Computed values

We ran MACE-MPA-0 (machine-learned potential) on tetragonal Ta2NbO6 in P42/mnm and found that its lowest optical phonon at the zone centre (negative if imaginary) is 12.40 cm⁻¹.
When LiBaInCl6 in P312 is calculated with GGA-PBEsol, the lowest optical phonon at the zone centre (negative if imaginary) is 40.09 cm⁻¹.
We ran PET-MAD-S 1.6 (machine-learned potential) on tetragonal Sc2GaSn3 in I41/amd and found that its lowest optical phonon at the zone centre (negative if imaginary) is 39.52 cm⁻¹.
When hexagonal YPt2Al in P63/mmc is calculated with MACE-MPA-0 (machine-learned potential), the lowest optical phonon at the zone centre (negative if imaginary) is 57.60 cm⁻¹.
When hexagonal Sc6PdSi2 in P-62m is calculated with GGA-PBEsol, the lowest optical phonon at the zone centre (negative if imaginary) is 67.97 cm⁻¹.
We ran GGA-PBEsol on monoclinic Al5NAs4 in Cm and found that its lowest optical phonon at the zone centre (negative if imaginary) is 77.90 cm⁻¹.
When monoclinic Fe2Ir5Ni2 in C2/m is calculated with GGA-PBEsol (remark: not the ground state), the lowest optical phonon at the zone centre (negative if imaginary) is 102.0 cm⁻¹.
When monoclinic SnGe4Si in Cm is calculated with GGA-PBEsol, the lowest optical phonon at the zone centre (negative if imaginary) is 58.12 cm⁻¹.
We ran EAM (force field) on tetragonal Zr3Fe2Au in P4/mmm and found that its lowest optical phonon at the zone centre (negative if imaginary) is 65.14 cm⁻¹.
When trigonal TaCrGaC in P-3m1 is calculated with PET-OMat-S (machine-learned potential), the lowest optical phonon at the zone centre (negative if imaginary) is 77.81 cm⁻¹.
When monoclinic La2Ni3Si2 in C2/m is calculated with PET-OMat-S (machine-learned potential), the lowest optical phonon at the zone centre (negative if imaginary) is 70.13 cm⁻¹.
We ran PET-OMat-S (machine-learned potential) on orthorhombic Sc3Ir2Cu in Cmmm and found that its lowest optical phonon at the zone centre (negative if imaginary) is 56.61 cm⁻¹.
We ran GGA-PBEsol on Ca3PdZn8 in C2/m (remark: doubtful: it relaxed to a cell whose proportions differ from the given one's by over 8%) and found that its lowest optical phonon at the zone centre (negative if imaginary) is 84.06 cm⁻¹.
We ran GGA-PBEsol on orthorhombic BeZnS2 in Pna21 and found that its lowest optical phonon at the zone centre (negative if imaginary) is 88.09 cm⁻¹.
When rhombohedral YAu4Zn3 in R-3m is calculated with PET-MAD-S 1.6 (machine-learned potential), the lowest optical phonon at the zone centre (negative if imaginary) is 47.30 cm⁻¹.
We ran GGA-PBEsol on cubic MnRuIrGe in F-43m and found that its lowest optical phonon at the zone centre (negative if imaginary) is 162.8 cm⁻¹.
When hexagonal TiZnGa in P63/mmc is calculated with PET-MAD-S 1.6 (machine-learned potential), the lowest optical phonon at the zone centre (negative if imaginary) is -55.42 cm⁻¹.
We ran GGA-PBEsol on Ca2MgO3 in P-3m1 and found that its lowest optical phonon at the zone centre (negative if imaginary) is 162.4 cm⁻¹.
When rhombohedral Ca4RhAg3 in R-3m is calculated with GGA-PBEsol, the lowest optical phonon at the zone centre (negative if imaginary) is 52.15 cm⁻¹.
We ran rigid-ion Morse (force field) on BaSr4O5 in C2/m and found that its lowest optical phonon at the zone centre (negative if imaginary) is 78.79 cm⁻¹.
When SrRh2SiGe in P4/nmm is calculated with GGA-PBEsol, the lowest optical phonon at the zone centre (negative if imaginary) is 77.45 cm⁻¹.
When orthorhombic Mg3LaY2Ir3 in Amm2 is calculated with PET-OMat-S (machine-learned potential), the lowest optical phonon at the zone centre (negative if imaginary) is 71.19 cm⁻¹.
When Nb2Fe in I4/mmm is calculated with GGA-PBEsol, the lowest optical phonon at the zone centre (negative if imaginary) is 145.8 cm⁻¹.
When CoCu3 in P-6m2 is calculated with EAM (force field), the lowest optical phonon at the zone centre (negative if imaginary) is 72.21 cm⁻¹.
We ran PET-OMat-S (machine-learned potential) on orthorhombic CrPt5 in Cmmm and found that its lowest optical phonon at the zone centre (negative if imaginary) is 89.18 cm⁻¹.
We ran GGA-PBEsol on LaScPt2Ge2 in P-3m1 and found that its lowest optical phonon at the zone centre (negative if imaginary) is 55.37 cm⁻¹.
We ran PET-OMat-S (machine-learned potential) on orthorhombic Ni5Si2 in Cccm and found that its lowest optical phonon at the zone centre (negative if imaginary) is 71.26 cm⁻¹.
We ran EAM (force field) on orthorhombic Ta3WMo8 in Immm and found that its lowest optical phonon at the zone centre (negative if imaginary) is 104.7 cm⁻¹.
When monoclinic Mg2Pd4Sn3 in C2/m is calculated with GGA-PBEsol, the lowest optical phonon at the zone centre (negative if imaginary) is 49.96 cm⁻¹.
When tetragonal Nb5Mo4 in I4/mmm is calculated with GGA-PBEsol, the lowest optical phonon at the zone centre (negative if imaginary) is 136.6 cm⁻¹.
When orthorhombic SrMg2Au in Cmcm is calculated with GGA-PBEsol, the lowest optical phonon at the zone centre (negative if imaginary) is 52.53 cm⁻¹.
When monoclinic Ga3SeS2 in Cm is calculated with rVV10, the lowest optical phonon at the zone centre (negative if imaginary) is 60.02 cm⁻¹.